DFT results

With r²SCAN, we obtain for InAs (F-43m) (under uniaxial tension along [211], all other stress components relaxed) a shortest In-As distance (among the unstrained crystal's neighbours, at the highest stress) of 2.64 Å and a longest In-As distance (among the unstrained crystal's neighbours, at the highest stress) of 3.02 Å.